Computed values

With r2SCAN meta-GGA, we obtain for tetragonal BaFeNiAs2 [I-4m2, tetragonal] a mean Bader atomic volume of barium of 26.3 Å3, a mean Bader atomic volume of iron of 12.8 Å3, a mean Bader atomic volume of nickel of 13.9 Å3 and a mean Bader atomic volume of arsenic of 25.0 Å3.
Calculations on monoclinic CuPtF6 [Cc, monoclinic] with r2SCAN meta-GGA yield an effective density of states for holes at T = 300 K of 1.3e+21 cm^-3, a VB1–VB2 splitting in the spin channel of the VBM of 0.00 eV and a depth of the opposite-spin valence-band top below the VBM of 0.42 eV.